Computed values

Formula & Symmetry & System & Functional & Remark & Result \\
\hline
Rh3Si2 & P-3m1 & neutral O interstitial, 30-atom cell & DFT-PBEsol & - & density of electronic states g(E) within roughly 0.4 eV on either side of the Fermi level 0.332 states/eV per atom \\
orthorhombic MoO$_9$Re$_2$ & Cmmm & phosphorus at the oxygen position (PO) (site 4 of 4), 1 in 18 & DFT-r2SCAN & - & density of electronic states g(E) within roughly 0.4 eV on either side of the Fermi level 0.327 states/eV per atom \\
triclinic BC$_5$Hf$_3$Ta$_3$ & P1 & oxygen at the carbon position (OC) (site 1 of 5), 1 in 15 & DFT-PBE & - & density of electronic states g(E) within roughly 0.4 eV on either side of the Fermi level 0.255 states/eV per atom \\
hexagonal Se$_4$Ti$_3$ & P6$_3$/m & - & DFT-r2SCAN & - & density of electronic states g(E) within roughly 0.4 eV on either side of the Fermi level 0.539 states/eV per atom \\
B2 MgSc & Pm$\bar{3}$m & lead at the magnesium position (PbMg), 1 in 16 & r2SCAN+SOC & - & density of electronic states g(E) within roughly 0.4 eV on either side of the Fermi level 0.956 states/eV per atom \\
D019 MgCd3 & P63/mmc & Pb substituting for Cd, 1 in 18 & AM05 & doubtful & density of electronic states g(E) within roughly 0.4 eV on either side of the Fermi level 0.315 states/eV per atom \\
orthorhombic NiPdSi$_2$ & Pmc2$_1$ & - & DFT-PBE & - & density of electronic states g(E) within roughly 0.4 eV on either side of the Fermi level 0.272 states/eV per atom \\
tetragonal Ba$_2$FeO$_6$Ta & P4/mmm & - & DFT-PBEsol & not the ground state & density of electronic states g(E) within roughly 0.4 eV on either side of the Fermi level 0.219 states/eV per atom; near-E$_F$ spin polarization -41.75 %; highest spin magnetic moment among all atomic sites 3.321 μB \\